CaH2 [Fm-3m] | GGA-PBEsol | GH: 32.64 GPa | Young's modulus (Voigt–Reuss–Hill average): 79.33 GPa | elastic tensor component C11: 94.78 GPa | elastic tensor component C12: 22.30 GPa | elastic tensor component C44: 30.43 GPa
TaPO [P21/c, no. 14] | MACE-MPA-0 (machine-learned potential) (remark: doubtful: it relaxed to a cell whose proportions differ from the given one's by over 8%; without LO-TO splitting) | highest-frequency Γ mode without LO–TO splitting: 420 1/cm
ScTi6Nb [P-6m2, no. 187] | DFT-LDA | cell volume per atom: 16.9 Å3/atom
B1 PbS, initial space group Pmmn | PET-MAD-S 1.6 (machine-learned potential) | θD from elastic constants: 213.8 K; vs experimental value: Debye temperature = 227 K (200 K, calorimetric)